crystal & symmetry & system & method & remark & result \\
\hline
trigonal Cr4Zn2CAs & No. 164 & - & hybrid DFT (HSE06) & doubtful: the cell isn't fully relaxed & average DOS within approximately ±0.2 eV of the Fermi level 0.351 states/eV per atom; degree of spin polarisation around EF -14.32 %; maximum atom-resolved spin moment 3.956 μB \\
rhombohedral CsIn4I5 & No. 166 & - & DFT (PBEsol) & - & volume per atom 42.3 Å^3/atom \\
tetragonal BaMoO4 & - & +3% uniaxial strain along [100] & PET-MAD-S 1.6 (machine-learned potential) & - & E_strained − E_unstrained 2.293 meV atom⁻¹; uniaxial stress (tension positive) 1.497 GPa \\
Sc8AsP3Te4 & R-3m & on the lattice of Sc8AsP3Se4 & DFT (PBEsol) & - & average DOS within approximately ±0.4 eV of the Fermi level 0.372 states/eV per atom \\